DFT results

At the PBEsol ΔSCF on r2SCAN+rVV10 geometries level, a C atom (in C13H17HfO4; bonded to 3 C and Hf) of the adsorbed product of the step O-Hf(MeCp)2(OMe)* + O3 → O-Hf(MeCp)(OMe)(MeCpO3)* (earlier: Hf(MeCp)2Me(OMe) binds at O-H and loses Me as CH4) on α-cristobalite SiO2(101) with 4.9 single silanols per nm² (coverage 0.61 per nm²) (remark: not checked against measurements; the product may have lower forms) shows a core-level C 1s binding-energy shift (relative to C bonded to 3 C and Hf in gaseous Hf(MeCp)2Me(OMe)) of 0.52 eV.
At the transition-state theory on HSE06-D3(BJ)//r2SCAN+rVV10 level, the reaction O-H* + Hf(NMe2)4 → O-Hf(NMe2)3* + HNMe2 (Hf(NMe2)4 = tetrakis(dimethylamido)hafnium) at a full inhibitor layer of (dimethylamino)trimethylsilane (bound by SiMe3(NMe2) + H* → SiC3H9* + C2H7N; 2.5 per nm²) on amorphous HfO2 with 6.7 OH per nm² (1.19 nm² cell, gas at 10 Pa) (remark: not checked against measurements; one patch of a glass that a learned potential made; the top may be a constrained point on the way into the layer; with estimated vibrations) shows an Arrhenius activation energy of the surface reaction starting from the adsorbed state at 250 °C of 1.68 eV, a log10[k(250 °C)/s⁻¹] for the adsorbed precursor state reacting of -6.3 and a log10 γ (γ = reaction probability per collision) at 250 °C of -16.3.